Crystal & Case & Functional & Remark & Result \\
\hline
diffusion of the O self-interstitial along the (011) twin boundary in monoclinic HfO2 & charge -2 & DFT (r2SCAN) & this method missed its lab check; no finite-size charge correction; the two grains differ in potential & barrier height for diffusive migration along [100] 1.09 eV; migration activation energy in-plane, at right angles to [100] 1.09 eV; lowest activation energy for migration along the boundary minus that in the bulk 0.86 eV \\
α-cristobalite SiO2(101) with 4.9 single silanols per nm² & reaction O-AlMe2* + H2O2 → O-AlMe(OOH)* + CH4 (co-reactant's ligand exchange; following O-H* + AlMe3 → O-AlMe2* + CH4; the grafted Al is bonded to one O and one OH of the surface), 1.63 nm² cell & transition-state theory on HSE06-D3(BJ)//r²SCAN+rVV10 with a CCSD(T) cluster correction & r2SCAN+rVV10 missed its lab check on barriers & log10(k/s⁻¹) from the adsorbed state at 300 °C 4.4; log10(k/s⁻¹) from the adsorbed state at 400 °C 5.6 \\